DFT results

We ran r2SCAN+U+rVV10 on Rb2CrI2Cl2 [Cmce] and found that its E_VBM − E_VBM(opposite spin) is 1.27 eV and its width of the fully spin-polarized energy window above the CBM is 2.19 eV.
When CaLaMnRuO6 [Pc] is calculated with r2SCAN+U, the E_VBM − E_VBM(opposite spin) is 0.87 eV and the width of the fully spin-polarized energy window above the CBM is 2.04 eV.
When europous chloride [Pnma] is calculated with r2SCAN+rVV10, the E_VBM − E_VBM(opposite spin) is 4.08 eV and the width of the fully spin-polarized energy window above the CBM is 0.50 eV.
We ran r2SCAN+rVV10 on NaCeSe₄ [P4/nbm] and found that its E_VBM − E_VBM(opposite spin) is 0.45 eV and its width of the fully spin-polarized energy window above the CBM is 0.13 eV.
When C₁₂H₁₂GdNaO₁₂ [C222₁] is calculated with r2SCAN+rVV10, the E_VBM − E_VBM(opposite spin) is 0.00 eV and the width of the fully spin-polarized energy window above the CBM is 0.00 eV.
We ran r2SCAN+U on CsPuBr₂Cl₆ [P1̄] and found that its E_VBM − E_VBM(opposite spin) is 0.02 eV and its width of the fully spin-polarized energy window above the CBM is 0.83 eV.
When CsCeF4 [Pnma] is calculated with r2SCAN+U, the E_VBM − E_VBM(opposite spin) is 3.94 eV and the width of the fully spin-polarized energy window above the CBM is 0.88 eV.
When C₈H₈Cu₃Na₂O₁₆ [P1̄] is calculated with r2SCAN+U+rVV10, the E_VBM − E_VBM(opposite spin) is 0.48 eV and the width of the fully spin-polarized energy window above the CBM is 0.00 eV.
When vanadium antimonate [I4₁md] is calculated with DFT-r2SCAN, the E_VBM − E_VBM(opposite spin) is 2.30 eV and the width of the fully spin-polarized energy window above the CBM is 0.26 eV.
When KNa₂UBr₆ [R3] is calculated with r2SCAN+U, the E_VBM − E_VBM(opposite spin) is 2.44 eV and the width of the fully spin-polarized energy window above the CBM is 0.22 eV.
We ran r2SCAN+rVV10 on Ce(NH₃)₆(BH₄)₃ [P2₁2₁2] and found that its E_VBM − E_VBM(opposite spin) is 3.21 eV and its width of the fully spin-polarized energy window above the CBM is 0.85 eV.
When Mg₂V₃O₈ [P6₃mc] is calculated with r2SCAN+U, the E_VBM − E_VBM(opposite spin) is 1.66 eV and the width of the fully spin-polarized energy window above the CBM is 0.63 eV.
When Ba₂CuCl₆ [P2₁/c] is calculated with r2SCAN+U+rVV10, the E_VBM − E_VBM(opposite spin) is 0.07 eV and the width of the fully spin-polarized energy window above the CBM is 4.09 eV.
We ran r2SCAN+U on Mn₂Ti₃Sb(PO₄)₆ [R3] and found that its E_VBM − E_VBM(opposite spin) is 0.86 eV and its width of the fully spin-polarized energy window above the CBM is 0.01 eV.
We ran DFT-r2SCAN on Sr₁₁Re₄O₂₄ [I4₁/a] and found that its E_VBM − E_VBM(opposite spin) is 2.34 eV and its width of the fully spin-polarized energy window above the CBM is 0.08 eV.
We ran r2SCAN+U on Cs2NaPuF6 [Fm-3m] and found that its E_VBM − E_VBM(opposite spin) is 4.32 eV and its width of the fully spin-polarized energy window above the CBM is 0.98 eV.